DFT results

hexagonal Ni₃Sn | r²SCAN | number of electrons in occupied 3d states per Ni atom: 8.9 | Ni 3d-band center vs. E_F (occupied states): -1.83 eV | number of electrons in occupied 5s states per Sn atom: 1.4 | Sn 5s-band center vs. E_F (occupied states): -8.67 eV | number of electrons in occupied 5p states per Sn atom: 3.0 | Sn 5p-band center vs. E_F (occupied states): -4.46 eV
Hf₂Ni₂InSb (I4̄2d, no. 122) | r²SCAN | ⟨V_Bader⟩(Hf): 15.2 Å3 | ⟨V_Bader⟩(Ni): 17.0 Å3 | ⟨V_Bader⟩(In): 22.4 Å3 | ⟨V_Bader⟩(Sb): 25.3 Å3
Y₂Pt₃GaSn₄ (P4̄m2, no. 115) | r²SCAN | formation energy: -0.73 eV/atom
In₂Ga₂Ge (P4/mbm, no. 127) | r²SCAN | unscreened Drude plasma frequency ħω_p: 6.96 eV | smallest eigenvalue of the unscreened plasma frequency tensor: 6.30 eV | lowest plasmon energy: 12.58 eV | −ε′/ε″ (633 nm): 1.5 | total solar absorptance of an opaque surface: 14 % | daylight transmittance of a 10 nm film: 11 %
Rb₄Tc₆S₁₃ (C2/c, no. 15) | r2SCAN shifted to the HSE06 gap | long-wavelength index of refraction: 2.79 | ion-clamped dielectric constant: 7.76 | optical constant n at 589 nm: 3.52 | birefringence in the long-wavelength limit: 0.143 | birefringence at 589 nm: 0.379 | direct absorption onset at α = 1 μm⁻¹: 1.89 eV
BaIrGe (P2₁3, no. 198) | r²SCAN | number of electrons in occupied 5p states per Ba atom: 6.0 | Ba 5p-band center vs. E_F (occupied states): -13.48 eV | number of electrons in occupied 5d states per Ir atom: 8.4 | Ir 5d-band center vs. E_F (occupied states): -2.25 eV | number of electrons in occupied 4s states per Ge atom: 1.6 | Ge 4s-band center vs. E_F (occupied states): -8.78 eV
BaAg6In12 (R-3m) | r²SCAN | Ba-5d N(E_F) per eV per Ba atom: 0.35 | Ag-4d N(E_F) per eV per Ag atom: 0.059 | In-5s N(E_F) per eV per In atom: 0.13 | In-5p N(E_F) per eV per In atom: 0.35
KAgMnBr₆ (P312, no. 149) | r2SCAN+U+rVV10 | Br quadrupolar coupling constant C_Q (absolute value): 220 MHz | highest Br NQR frequency: 120 MHz